## Mg2CuAl in No. 99
MACE-MPA-0 (machine-learned potential) results
bulk modulus: 54 GPa

## MoTe2 in No. 187, atomically thin sheet, 1L nanosheet
HSE06 hybrid DFT results
ionization energy: 5.18 eV
experimental value: MoTe2 (P63/mmc): ionisation energy = 4.9 eV ((0001) face, photoemission)

## ordered WS1.5Te0.5 in No. 12, atomically thin sheet, 2-layer
HSE06+D3(BJ) results
calculated smallest direct gap: 2.018 eV
hole mass (harmonic mean over directions): 0.680 m_e

## PdAuSn(110) surface in No. 107, 15.0 Å thick
HSE06 hybrid DFT results
work function: 4.69 eV

## Rb2K4Tl2SeCl7 in No. 12, near configuration
DFT (PBEsol) results
interaction energy of the pair (negative for attraction): -0.793 eV

## NiCu in No. 194, neutral nickel vacancy (VNi), periodic cell with 36 atoms
PBEsol+DMFT results
largest lasting moment of a d shell in the paramagnet: 0.304 μB
largest instantaneous moment of a d shell: 1.008 μB

## Ba2CuN2(100) surface in No. 139, 4.0 Å thick
PBEsol+DMFT results
calculated band gap: 0.00 eV

## K5PdO2Br in P4/mmm, neutral Pd-on-Br antisite, 36-atom cell
r2SCAN meta-GGA results
net spin moment of the cell: 1 μB
largest spin moment on one atom: 0.121 μB

## Ag2Au7Cu in No. 6
EAM (force field) results
bulk modulus: 153 GPa

## rhombohedral CdSnO3, substitutional hafnium on the tin site (HfSn), site fraction 1/8
r2SCAN meta-GGA results
lattice constant a: 5.482 Å
lattice constant c: 15.01 Å
mean distance from the doped site to its 6 nearest neighbours: 2.098 Å
change in volume per atom: 0.171 %

## MgNi3(10-10) surface in No. 194, 8.9 Å thick
PBEsol+SOC results
calculated band gap: 0.00 eV

## LaZn5Ga2 in Immm
r2SCAN+D3(BJ)-ATM results
density of states within about 0.2 eV of the Fermi level: 0.271 states/eV per atom

## Nb2W, (001) film, about 10 Å thick, with Mo for the outermost Nb
DFT-LDA results
work function: 4.19 eV

## HfCo4As2(100) surface in No. 136, 10.4 Å thick
DFT (PBEsol) results
surface energy: 2.22 J/m2

## Sr6Pt2Au in P-31m, (11-20) surface, 11.1 Å film
SOGGA results
remark: doubtful
density of states within about 0.2 eV of the Fermi level: 0.558 states/eV per atom

## Pt9Pd2Sb in No. 123, substitutional silver on the palladium site (AgPd), site fraction 1/8
HSE06 hybrid DFT results
substitution energy: 0.05 eV

## In2AlN2As in No. 44
HSE06 hybrid DFT results
density of states within about 0.4 eV of the Fermi level: 0.029 states/eV per atom

## AuCu2GaTe4 in No. 38
MACE-MPA-0 (machine-learned potential) results
volume: 28.5 Å³/atom

## Sc3Cu4Si2 in No. 189
DFT (PBEsol) results
energy of formation: -0.56 eV/atom

## SnGe5 in P3m1, neutral Sn-on-Ge antisite (site 5 of 10), 48-atom cell, Sn-rich
TPSS results
remark: doubtful: it includes the strain energy of another functional's geometry
defect formation energy: 0.32 eV

## Mn3Co7 in No. 123
PET-OMat-S (machine-learned potential) results
remark: not the ground state
bulk modulus: 131 GPa

## SrCaS2O8 in P-3m1, N substituting for O (1-fold site), 1 in 24
DFT (PBEsol) results
substitution energy: 5.25 eV

## Sc3ZrO in Pm-3m, neutral Sc-on-Zr antisite, 35-atom cell, from the pure elements
r2SCAN meta-GGA results
defect formation energy: -0.18 eV

## Pt3Pd2(110) surface in No. 139, 7.8 Å thick
r2SCAN+SOC results
surface energy: 1.94 J/m2

## In5AlN3As3 in No. 8, neutral indium vacancy (VIn) (site 2 of 5), periodic cell with 36 atoms
r2SCAN meta-GGA results
density of states within about 0.4 eV of the Fermi level: 0.211 states/eV per atom

## Sr2PdGa10(101) surface in No. 139, 4.3 Å thick
HSE06 hybrid DFT results
calculated band gap: 0.00 eV

## PtCu(110) surface in No. 26, 11.4 Å thick
r2SCAN meta-GGA results
calculated band gap: 0.00 eV

## ordered ScSe0.5S0.5(11-20) surface in No. 160, 9.1 Å thick
HSE06 hybrid DFT results
work function: 3.16 eV

## MoPAs in Cmc21, (010) surface, 11.5 Å film
DFT (PBEsol) results
density of states within about 0.2 eV of the Fermi level: 0.344 states/eV per atom

## V2In(110) surface in No. 139, 4.5 Å thick
PBEsol+DMFT results
calculated band gap: 0.00 eV

## In2Ga2AsSb3 in No. 156, substitutional selenium on the arsenic site (SeAs), site fraction 1/4
DFT (PBEsol) results
remark: doubtful
net spin moment of the cell: 0.443 μB
largest spin moment on one atom: 0.039 μB

## ordered Mg0.75Zn0.25Te in No. 8
DFT (PBEsol) results
hole mass (harmonic mean over directions): 0.415 m_e
highest zone-centre vibration of the computed cell: 281.5 cm⁻¹